hexagonal HfN (P6_3/mmc) by DFT-PBEsol => density of states within about 0.4 eV of the Fermi level 0.233 states/eV per atom
tetragonal Sc2Pt3CuSi4 (P-4m2), silver substitutional on platinum (12-fold site), 1 out of 12 by HISS => density of states within about 0.4 eV of the Fermi level 0.317 states/eV per atom
monoclinic In2GaSbP2 (C2/m) by r2SCAN+D4+SOC => density of states within about 0.4 eV of the Fermi level 0.377 states/eV per atom
tetragonal Ca2PdNi3As4 (P-4m2), indium substitutional on palladium, 1 out of 4 by mBEEF => density of states within about 0.4 eV of the Fermi level 0.446 states/eV per atom